Simulation summary

gaseous ZnEt2(PMe3), name: diethyl(trimethylphosphine)zinc
functional: r2SCAN-D4//ωB97X-D3(BJ)
remark: not checked against measurements; the ion is at best metastable
anion vertical detachment energy (the anion is in loosely held pieces): 0.43 eV